DFT results

## a-InGaZnO4 (low density, 5.24 g/cc), O atom (bonded to 1 In and 2 Ga; 3.23 Å from the defect) at interstitial H (charge -1; as H on metal; nearest metals In at 1.9 Å, In at 2.1 Å, Ga at 3.1 Å, Zn at 3.3 Å and Zn at 3.5 Å)
DFT (r2SCAN) results
remark: not checked against measurements; a learned potential made the glass; usually not the lowest form at this charge; without the cell's charged background, about 0.2 eV higher per unit of positive charge; with the core hole its sign may differ
initial-state O 1s core-level shift (CLS) from the mean O binding energy in the defect-free film: -0.15 eV
initial-state oxygen 1s core-electron binding energy minus that of the same atom without the defect: -0.06 eV